{"compound": "CHCHCHCHCH* on Ir(100)", "method": "r2SCAN+rVV10//rev-vdW-DF2", "remark": "the same calculation in rev-vdW-DF2 missed its lab check; some starts fell apart, so it may be short-lived", "formation energy (against CH4(g) and H2(g)) [eV]": 3.55}
{"compound": "OH-terminated α-cristobalite SiO2(101) bearing 4.9 single Si–OH groups per square nanometer", "system": "Cl atom (in CH3Cl3W; bonded to W; accepting an H bond from O; one of 3 alike) of the adsorbed product of the step O-WCl4* + AlMe3 → O-WMeCl3* + AlMe2Cl (earlier: WCl5 binds at O-H and loses Cl as HCl), surface concentration Γ = 0.61 nm⁻²", "method": "r2SCAN ΔSCF on r2SCAN+rVV10 geometries", "remark": "its lab check passed, but had no case like this; the product may have lower forms", "core-level Cl 2p3/2 binding energy (from the vacuum level of the adsorbate-free surface, calibrated to one measured line) [eV]": 204.45}
{"compound": "elementary step SiHCl3* → SiCl3* + H* on the Co/Si-terminated CoSi(100) surface precovered by 3.2 Me-amd nm⁻²", "system": "1.56 nm² cell, Me-amd: N,N'-dimethylacetamidinate", "method": "rev-vdW-DF2", "remark": "this method missed its lab check on clean surfaces' barriers; the layer has a lower arrangement that the search missed; a lower path may have been missed; the saddle is mainly another motion than the bond's breaking", "activation barrier from the adsorbed reactant [eV]": 0.65, "energy of the transition state relative to the gas-phase reactant [eV]": 0.09}
{"compound": "one N2 molecule on pristine freestanding 1L InSe", "system": "at the transition state for permeation", "method": "r2SCAN+rVV10", "remark": "bonds of the sheet break open", "largest displacement of an atom of the sheet [Å]": 1.72, "deformation energy of the sheet [eV]": 2.58, "net spin moment [μB]": 0.00}
{"compound": "aqueous In–Sb oxidation reaction between Br2 and the In(OH)2(H2O)–SbH2 molecular cluster model of InSb", "system": "stepwise oxidation mechanism, 3 additional explicit waters, etchant concentration 1 mol/L", "method": "PBE0-D3(BJ)/SMD//B3LYP-D4", "remark": "this method missed its lab check; no saddle was found, so a constrained structure stands in for it; in ωB97M-V/SMD it lies below a neighboring minimum, so is no barrier from that side; includes the metal's uptake of water; the metal may hold too few waters", "Gibbs energy of the second transition state relative to the separated reactants (Sb-O forms, 25 °C) [kJ/mol]": -178.0}
{"compound": "OH-covered a-HfO2 with 6.7 OH sites per nm²", "system": "reaction O-H* + HfCp(NMe2)3 → O-Hf(C5H5)(NMe2)2* + HNMe2 (first ligand exchange), in-plane supercell area of 1.19 nm²", "method": "rev-vdW-DF2//r2SCAN+rVV10", "remark": "not checked against measurements; one patch of a glass that a learned potential made", "reaction energy (from the separated reactants to the separated products) [eV]": -1.68, "reaction energy (from the separated reactants to the adsorbed products, before desorption) [eV]": -2.21, "desorption energy of the gaseous product [eV]": 0.53}
{"compound": "disilicon dinitride oxide (Si2N2O)", "space_group": "Cmc21", "system": "substitutional Ni on the Si site (NiSi), spin state with total moment 5 μB for defect charge +1 and 4 μB for defect charge 0", "method": "r2SCAN + one-dimensional multiphonon theory with HSE06 coupling", "remark": "the spin is unsure; one charge would lose its carrier to a band; from an extrapolated curve; such values missed their lab check badly, and real capture can be far faster", "direct multiphonon capture cross-section at 300 K (hole capture at charge 0) [cm²]": 3.9e-17}
{"compound": "interstitial hydrogen near the interface between HfSiO4 and Si(001)", "system": "a-HfSiO4, 0.2 Å from interface 2 (bottom Si(001) face against HfSiO4), 1 O neighbours for q = +1, 1 Si neighbours for q = -1", "method": "HSE06", "remark": "one site in one model; its depth differs with its charge; this method missed its lab check", "transition level above valence band of Si (+1/0) [eV]": 0.65, "transition level below conduction band of Si (+1/0) [eV]": 0.47, "transition level above valence band of amorphous HfSiO4 (+1/0) [eV]": 3.99, "transition level below conduction band of amorphous HfSiO4 (+1/0) [eV]": 1.91}
{"compound": "SiO2 on Si0.75Ge0.25(110) with the in-plane lattice parameter of the Si0.75Ge0.25 fixed to that of Si", "system": "Si dangling bond (backed by three Si, a centre of the Pb family) near the interface, 0.9 Å into the Si0.75Ge0.25 from interface 1, total charge +1, reaction: Si-H → bare Si + H in a nearby bond", "method": "HSE06", "remark": "one path at one site in one model; this method missed its lab check", "reverse barrier [eV]": 0.73}
{"compound": "wurtzite gallium mononitride", "system": "substitutional Ca on the Ga site next to substitutional P on the N site (CaGa–PN), charge 0, spin 1/2, about C3v symmetry, nucleus: Ga with 3 N at 1.91 to 1.95 Å and 1 P at 2.23 Å, 2.23 Å from the atom with the most spin, mean of 3 alike", "method": "HSE06", "quadrupole coupling eQVzz/h of ⁶⁹Ga [MHz]": 18.5, "field-gradient asymmetry η": 0.64, "net spin on the atom (in its Voronoi cell) [electrons]": 0.004, "net s spin on the atom (in its PAW sphere) [electrons]": -0.003, "net p spin on the atom (in its PAW sphere) [electrons]": -0.004, "net d spin on the atom (in its PAW sphere) [electrons]": 0.006}
{"compound": "bare rutile TiO2(110)", "system": "ordered monolayer of the phosphonic acid C18H39O3P (R-PO(OH)2 → RPO3H* + H*, R = octadecyl, H* on a surface anion), 3.49 molecules per nm², 2 per cell", "method": "r2SCAN+rVV10 on rev-vdW-DF2 geometries", "remark": "this kind of calculation missed its lab check; sensitive to the slab's thickness; such changes were mostly too negative; protons moved, so the layer isn't quite the equation's product", "change in work function on coating (the step in the vacuum level, with no band bending) [eV]": -1.42}
{"compound": "a-ZrSiO4", "system": "one N2 molecule, at rest in the lowest-energy site of one cell, centered 2.47 Å from the nearest atom of the pristine glass, shortest contact N–O 2.62 Å", "method": "r2SCAN+rVV10", "remark": "a learned potential made the glass", "Bader charge of the molecule [e]": -0.03, "bond length in the molecule [Å]": 1.112, "largest displacement of an atom of the glass [Å]": 0.22, "strain energy of the glass [eV]": 0.13}
{"compound": "hafnium metal (Hf)", "space_group": "P63/mmc", "system": "Cr(i) diffusion", "method": "PBEsol on r2SCAN geometries", "remark": "not checked against measurements", "solution energy at the highest saddle (against bulk Cr) [eV]": 2.73}
{"compound": "Cl interstitial in amorphous InGaZnO4", "system": "at a site where it rests at charge -1 as a chloride ion, with Cl bonded to Zn at 2.63 Å, In at 2.69 Å, Zn at 2.81 Å, In at 2.96 Å, Fermi level at the conduction band minimum, against ½Cl2", "method": "HSE06 (relaxed in HSE06)", "remark": "a learned potential made the glass; not checked against measurements; one site in one model", "formation energy (charge -1) [eV]": -0.82}
{"compound": "ordinary Si–O bond near the interface between the SiO2 film and Si0.5Ge0.5(001) strained to match Si", "system": "0.6 Å into the Si0.5Ge0.5 from interface 1, total charge 0, reaction: Si-O + NH3 → Si-NH2 + H-O", "method": "r2SCAN", "remark": "one path at one site in one model; the bonds that change differ from those named; more than one step, with one saddle converged; not checked against measurements", "energy of the transition state relative to the neutral site alone and NH3 in the gas [eV]": 2.07}
{"compound": "RuF5 adsorbed on Ru/Si-terminated CsCl-type RuSi(110) precovered with 7.2 CH3 per nm²", "system": "in-plane cell area 0.97 nm²", "method": "rev-vdW-DF2", "remark": "this method missed its lab check on clean surfaces; the surface itself rearranges; the layer rearranges into a higher form than its reference, and a lower one may exist", "adsorption energy (negative if bound) [eV]": -2.85}
{"compound": "elemental silicon-I", "system": "substitutional C next to interstitial Cl (C(Si)–Cl(i)), total spin moment of 1 μB in the 0 charge state and 0 μB in the -1 charge state, with a metastable structure in the -1 charge state", "method": "r2SCAN", "remark": "one charge would lose its carrier to a band; this method missed its lab check", "transition level above valence band (0/-1) [eV]": 0.90, "transition level below conduction band (0/-1) [eV]": -0.13}
{"compound": "OsAl", "space_group": "Pm-3m", "system": "freestanding 0.57-nm-diameter nanowire oriented along the [111] direction, 10 atoms per unit cell, composition Al5Os5", "method": "r2SCAN", "share of the bulk's bonds lost in the ideal cut (bonds of up to 3.12 Å) [%]": 46, "share of undercoordinated atoms in the ideal cut [%]": 100}
{"compound": "bare tungsten (110) substrate", "system": "band of the Mo-C stretch of C bonded to Mo and O (mixed with the skeletal bend at C bonded to Mo and O; 2 modes per cell) at the reacting site after the step Mo(CO)6 → Mo(CO)5* + CO*, in-plane cell area of 1.1 nm²", "method": "r2SCAN+rVV10", "remark": "such values missed their lab check in r2SCAN+rVV10; the product may have lower forms", "harmonic wavenumber (intensity-weighted mean) [cm-1]": 425}
{"compound": "protolysis of CpIn by HBr in the gas phase, giving InBr and cyclopentadiene", "method": "transition-state theory with Eckart tunneling on CCSD(T)//ωB97X-D3(BJ)", "remark": "the same calculation in ωB97M-V missed its lab check on rates; its basis overbinds saddles with such heavy atoms, so the barrier is probably too low", "log10 of the rate constant in cm³ molecule⁻¹ s⁻¹ (100 °C, high-pressure limit)": -18.2, "log10 of the rate constant in cm³ molecule⁻¹ s⁻¹ (200 °C, high-pressure limit)": -17.1, "log10 of the rate constant in cm³ molecule⁻¹ s⁻¹ (300 °C, high-pressure limit)": -16.3, "log10 of the rate constant in cm³ molecule⁻¹ s⁻¹ (400 °C, high-pressure limit)": -15.7}
{"compound": "zinc-blende indium monophosphide", "space_group": "F-43m", "system": "substitutional Be on the In site next to a vacant P site (BeIn–VP), charge 0, Cs symmetry, local vibrational mode: the 3rd highest of 9", "method": "r2SCAN", "remark": "less sure, as it changed much with one k-point; may lie within the host's longitudinal optical band", "share of the mode's kinetic energy (on a nearby P, the 3rd highest in share of 3 such)": 0.06}
{"compound": "CH3N(CH3)CH2C(CH3)O adspecies on the Al termination of NiAl(100)", "method": "optB88-vdW//rev-vdW-DF2", "remark": "the same calculation in rev-vdW-DF2 missed its lab check on binding energies", "harmonic free energy of adsorption at 10 Pa (200 °C) [eV]": -1.89, "harmonic free energy of adsorption at 10 Pa (300 °C) [eV]": -1.56, "harmonic free energy of adsorption at 10 Pa (400 °C) [eV]": -1.23}
{"compound": "aqueous conversion of [WCl2(OH)2(H2O)2] (octahedral, triplet) to [WOCl2(H2O)3] (octahedral, singlet)", "system": "equation balanced using liquid H2O", "method": "ωB97M-V/SMD//B3LYP-D4 with no outer waters", "remark": "not checked against measurements", "standard Gibbs energy change at 25 °C [kJ/mol]": 21.9}
{"compound": "rock-salt magnesium monoxide", "system": "interstitial C (C(i)), charge state +4, free-carrier scattering neglected", "method": "HSE06 (partly with r2SCAN force constants) + T-matrix and Boltzmann transport", "remark": "the same calculation in r2SCAN missed its lab check on dopants that give free carriers; the defect's scattering is probably a little low", "lattice thermal conductivity at 300 K (1e17 defects/cm³) [W/(m K)]": 54.8, "lattice thermal conductivity at 300 K (1e18 defects/cm³) [W/(m K)]": 54.4, "lattice thermal conductivity at 300 K (1e19 defects/cm³) [W/(m K)]": 50.6, "lattice thermal conductivity at 300 K (1e20 defects/cm³) [W/(m K)]": 33.3, "lattice thermal conductivity at 300 K (1e21 defects/cm³) [W/(m K)]": 13.4}
{"compound": "Os", "space_group": "P63/mmc", "system": "free-standing 0.65 nm thick (0001) film, 3 atomic layers, with 7.7 F atoms/nm² adsorbed in an ordered layer on the top face", "method": "RPBE on rescaled r2SCAN geometries", "density of states at the Fermi level (per atom of the conductor) [states/(eV atom)]": 0.600}
{"compound": "thermal ALD of ZrAl3 on Al-terminated D023-ZrAl3(110) from Zr(CH3O)(MeCp)2(CH3), then Al(CH3)3", "system": "doses: 10 Pa for 2 s then 100 Pa for 10 s, with 5 s purges", "method": "a mean-field microkinetic model on optB88-vdW//rev-vdW-DF2 (worse than guessing on published processes)", "remark": "this model missed its lab check; the model has no sink for the precursor's carbon, so any that stays limits growth; the cycles deposit an excess of the co-reactant's metal, with solid C favoured; the co-reactant alone keeps depositing its own metal", "net Al growth per cycle (400 °C) [atoms/nm²]": 2.9, "net Zr growth per cycle (400 °C) [atoms/nm²]": 0.00}
{"compound": "the aqueous equilibrium [Ag(C2H3O2)(H2O)2] ⇌ [Ag(C2H3O2)(OH)]⁻ + H2O + H⁺", "system": "ligand, in any protonation state: acetate", "method": "PBE0-D3(BJ)/SMD//B3LYP-D4 with 12 explicit outer waters", "remark": "the same calculation in ωB97M-V/SMD missed its lab check; the method's mean absolute error on like measurements is 2.2 log units", "pKa at 25 °C": 10.5}
{"compound": "CCHCHCO* on Pt(111)", "method": "r2SCAN+rVV10//rev-vdW-DF2", "remark": "the same calculation in rev-vdW-DF2 missed its lab check", "formation energy (against CH4(g), H2O(g) and H2(g)) [eV]": 5.15}
{"compound": "cubic diamond (carbon)", "system": "substitutional Be next to a lattice vacancy (BeC–VC), charge -1, spin 1/2, about Cs symmetry, nucleus: C with 3 C at 1.51 to 1.53 Å, 2.69 Å from the atom with the most spin, mean of 2 alike", "method": "HSE06", "isotropic ¹³C hyperfine coupling a [MHz]": 97.2, "axial ¹³C hyperfine coupling b (A∥ = a + 2b) [MHz]": 18.6, "net spin on the atom (in its Voronoi cell) [electrons]": 0.172, "net s spin on the atom (in its PAW sphere) [electrons]": 0.016, "net p spin on the atom (in its PAW sphere) [electrons]": 0.102}
{"compound": "the reaction PH2* → PH* + H* on Mo/Si-terminated tetragonal MoSi2(110)", "method": "RPBE//rev-vdW-DF2", "remark": "the saddle is mainly another motion than the bond's breaking", "activation barrier from the adsorbed reactant [eV]": 0.59}
{"compound": "HCHO* → CH2* + O* over Mo(110) carrying 1.1 PhMe/nm²", "system": "in-plane cell area 1.75 nm²", "method": "rev-vdW-DF2", "remark": "this method missed its lab check on clean surfaces' barriers; any barrier to entering the layer is left out", "energy of the transition state relative to the gas-phase reactant [eV]": -2.00}
{"compound": "adsorbed O2 on Ru(0001) bearing 1.3 preadsorbed 1,1,1,5,5,5-hexafluoroacetylacetonate (hfac) groups per nm²", "system": "1.59 nm² cell, hfac: hexafluoroacetylacetonate", "method": "rev-vdW-DF2", "remark": "an adsorbed state may be short-lived; it may split as it lands", "net Bader charge on the adsorbate [e]": -0.87, "work function change on adsorption [eV]": 0.08, "highest harmonic wavenumber of the adsorbate [cm-1]": 557}